| Compound | Symmetry | Case | Functional | Remark | Result |
|---|---|---|---|---|---|
| BaLa3 | P4/mmm | (110) surface, 5.2 Å film | HISS | doubtful: it includes the strain energy of another functional's geometry | surface formation energy 0.50 J/m2 |
| tetragonal TiNbWAl (110) surface | P4mm, no. 99 | 9.2 Å slab | DFT (PBEsol) | - | E_vac − E_F 4.73 eV |
| trigonal CsMnInCl₆ (11-20) surface | P312, no. 149 | 6.5 Å slab | PBEsol+DMFT | - | max. long-lived d moment (PM state) 4.863 μ_B; largest equal-time local magnetic moment of any d shell 4.877 μ_B |
| orthorhombic RbAgH₂Br₄ | I222, no. 23 | O dopant on a Br site, 1 out of 16 | DFT (PBEsol) | - | total magnetic moment per cell 1 μ_B; maximum spin magnetic moment on a single atom 0.292 μ_B |
| hexagonal ZrMn₆AlIn₄Sn | P-6m2, no. 187 | - | DFT (PBEsol) | - | heat of formation 0.02 eV/atom |
| HfSn₂S₂Se₄ | - | nanosheet | HISS | - | VBM depth below vacuum 6.81 eV |
| tetragonal YZnNiGe₂ (100) surface | I-4m2, no. 119 | 6.0 Å slab | DFT (r2SCAN) | doubtful | DOS within ~0.2 eV of E_F 0.503 states/eV per atom |
| orthorhombic Cu₂SiSSe₂ | Cmc2₁, no. 36 | Al dopant on a Si site, 1 out of 6 | PET-OMat-S (machine-learned potential) | - | substitution energy E_sub -1.41 eV |
| monoclinic SrAsH (110) surface | P2₁/m, no. 11 | 6.3 Å slab | r2SCAN+D3(BJ)+SOC | - | calculated band gap 1.58 eV |
| tetragonal BaSrMnO₄ | I4mm, no. 107 | Al dopant on a Mn site, 1 out of 4 | DFT (PBEsol) | doubtful: the moment doesn't fit the electron count, so bands are partly filled on this k-mesh | total magnetic moment per cell 2.166 μ_B; maximum spin magnetic moment on a single atom 2.339 μ_B |
| Ni2CuSn | P4/mmm | neutral Cu-on-Sn antisite, 32-atom cell | DFT (PBEsol) | - | DOS within ~0.4 eV of E_F 0.497 states/eV per atom |
| tetragonal Ti₄MnCu | P4/mmm, no. 123 | Hf dopant on a Ti site (13-fold site), 1 out of 16 | DFT (PBEsol) | - | substitution energy E_sub 0.38 eV |